According to transition-state theory on HSE06-D3(BJ)//r2SCAN+rVV10, the reaction [C2H3O2]* + RuCp2 → C5H5* + [C2H3O2]Ru(C5H5) (RuCp2 = bis(cyclopentadienyl)ruthenium) at a full inhibitor layer of acetic acid (bound by AcOH + OH* → C2H3O2* + H2O; 0.7 per nm²) on methylated a-SiO2 (SiOCH model) with 2.8 Si-CH3 and 1.4 OH per nm² (1.45 nm² supercell, gas pressure 10 Pa) (remark: not checked against measurements; a higher saddle may lie on the way; from a constrained structure, not a true saddle; one patch of a glass that a learned potential made; the by-product is still bonded; the slab may have a lower form; with estimated vibrations) has a log10 of the net rate per site in s⁻¹, ignoring competing reactions (150 °C) of -38.9, a log10 of the net rate per site in s⁻¹, ignoring competing reactions (250 °C) of -31.6 and a log10 of the net rate per site in s⁻¹, ignoring competing reactions (350 °C) of -26.5.